{"formula": "Cs2Co2PtSe4", "sg": "Fmmm", "xc": "r2SCAN+rVV10", "electrons per atom (filled shells, Cs 5p)": 6.0, "band centre from the valence band top (filled shells, Cs 5p) [eV]": -9.20, "electrons per atom (filled shells, Co 3d)": 7.7, "band centre from the valence band top (filled shells, Co 3d) [eV]": -1.76, "electrons per atom (filled shells, Pt 5d)": 8.8, "band centre from the valence band top (filled shells, Pt 5d) [eV]": -3.17}
{"formula": "La2Au3Ge5", "sg": "Ibam", "xc": "DFT (r2SCAN)", "electrons per atom (filled shells, Ge 4s)": 1.5, "band centre from the Fermi level (filled shells, Ge 4s) [eV]": -8.86, "electrons per atom (filled shells, Ge 4p)": 2.8, "band centre from the Fermi level (filled shells, Ge 4p) [eV]": -3.83}
{"formula": "Na2CuSe2", "sg": "Cmc2_1", "xc": "DFT (r2SCAN)", "electrons per atom (filled shells, Cu 3d)": 9.6, "band centre from the Fermi level (filled shells, Cu 3d) [eV]": -2.30, "electrons per atom (filled shells, Se 4p)": 5.0, "band centre from the Fermi level (filled shells, Se 4p) [eV]": -2.11}
{"formula": "NaTl3Th2Te6", "sg": "C2/m", "xc": "r2SCAN+rVV10", "electrons per atom (filled shells, Tl 6s)": 1.9, "band centre from the valence band top (filled shells, Tl 6s) [eV]": -4.84, "electrons per atom (filled shells, Tl 6p)": 1.0, "electrons per atom (filled shells, Th 6d)": 2.4, "electrons per atom (filled shells, Th 5f)": 0.6, "band centre from the valence band top (filled shells, Th 5f) [eV]": -1.39}